Simulation summary

In2Ag3La [Cmmm] was studied in AM05, where its atomic volume equals 22 Å³ per atom. Within r²SCAN, trigonal BaSi2 [P-3m1] (under 4 GPa) is found to have a resistivity ρ at 300 K of 26 μΩ cm.